DFT results

| compound | space group | method | remark | E_f [eV/atom] |
|---|---|---|---|---|
| trigonal Pb3Hg3S2Te4 | P3m1, #156 | DFT (LDA) | doubtful: it includes the strain energy of another functional's geometry | -0.1 |